Simulation summary

Compound, Functional, Remark, Formation energy relative to PH3(g) and H2(g) [eV]
adsorbed P2 on Si-terminated Mo3Si(110), RPBE//rev-vdW-DF2, the same calculation in rev-vdW-DF2 missed its lab check; a bond is so stretched that an adsorbate may be little more than its pieces, -1.69